DFT results

crystal & symmetry & case & theory & remark & result \\
\hline
CrPd6Te2 & I-4m2 & (001) surface & DFT-r2SCAN & on (001), next to Pd & kinetic barrier to dissociative adsorption of H$_2$S gas with the r2SCAN meta-GGA 0.44 eV; dissociation barrier of adsorbed H$_2$S (r2SCAN) 0.88 eV; r²SCAN transition state energy for dissociative chemisorption of H$_2$S 0.445 eV; E$_{ads}$(dissociated H$_2$S, adjacent fragments, r2SCAN) 0.37 eV \\
nickel zinc boride (Ni3ZnB2) & C2/m, monoclinic & (001) surface plane & DFT-r2SCAN & on (001), with the saddle 0.26 eV below the gas & kinetic barrier to dissociative adsorption of H$_2$S gas with the r2SCAN meta-GGA 0.00 eV \\